{"formula": "ordered Hg₀.₅Zn₀.₅S", "sg": "Pna2₁", "case": "sulfur-site chlorine (site 1 of 2), 1/16 substitution", "xc": "PBEsol", "ΔE_sub [eV]": 0.4}
{"formula": "Rb4KH5", "sg": "R-3m", "case": "(11-20) surface, 6.2 Å film", "xc": "HSE06", "film thickness (nucleus to nucleus) [Å]": 4.101, "shortest interatomic distance [Å]": 2.789}
{"formula": "HfPt3Pd4", "sg": "Immm", "case": "(010) surface, 9.9 Å film", "xc": "PBEsol", "electronic DOS in a window of about ±0.2 eV centered on the Fermi energy [states/eV per atom]": 0.860}
{"formula": "PtBi₂Se", "sg": "R-3m", "case": "neutral selenium vacancy, 28-atom host supercell", "xc": "HSE06", "electronic DOS in a window of about ±0.4 eV centered on the Fermi energy [states/eV per atom]": 0.423}
{"formula": "Li₄Y₃LuPt₄Ge₄", "sg": "P-43m", "xc": "r2SCAN", "remark": "doubtful: the cell isn't fully relaxed", "V/N [Å³/atom]": 17}
{"formula": "TiRhCu₄", "sg": "F-43m", "xc": "HSEsol", "electronic DOS in a window of about ±0.4 eV centered on the Fermi energy [states/eV per atom]": 0.517}
{"formula": "Zr₂CoGa₃ (10-10)", "sg": "P6₃/mmc", "case": "thickness t = 13.5 Å", "xc": "EV93", "calculated VBM–CBM gap [eV]": 0.0}
{"formula": "Al₂SiSe", "sg": "I-42d", "xc": "PBEsol", "C33 [GPa]": 95.14, "C44 [GPa]": 39.46, "highest Γ-point phonon frequency of the simulation cell [cm-1]": 466.7, "Poisson's ratio (Hill)": 0.289, "longitudinal wave velocity of the polycrystalline aggregate [km/s]": 6.052, "transverse acoustic velocity vT in polycrystalline form [km/s]": 3.298}
{"formula": "Y₂AgNi₃Ge₄", "sg": "C222", "case": "germanium-site aluminum (site 2 of 3), 1/12 substitution", "xc": "r2SCAN", "electronic DOS in a window of about ±0.4 eV centered on the Fermi energy [states/eV per atom]": 0.443}
{"formula": "Ag₅Cu₄ (010)", "sg": "Fmmm", "case": "thickness t = 4.0 Å", "xc": "optPBE-vdW", "electronic DOS in a window of about ±0.2 eV centered on the Fermi energy [states/eV per atom]": 0.345}
{"formula": "Sc₂Hf₅ZrN₈", "sg": "I4/mmm", "xc": "rev-vdW-DF2", "electronic DOS in a window of about ±0.4 eV centered on the Fermi energy [states/eV per atom]": 0.288}
{"formula": "IrBiSe", "sg": "P213", "xc": "LDA", "strong optical absorption onset E_onset at 10 μm⁻¹ [eV]": 1.208, "optical reflectance for 589 nm light [%]": 51.38, "index of refraction n for 589 nm light": 4.484, "imaginary refractive index (589 nm)": 2.611, "index of refraction n for 193 nm light": 1.462, "imaginary refractive index (193 nm)": 2.296}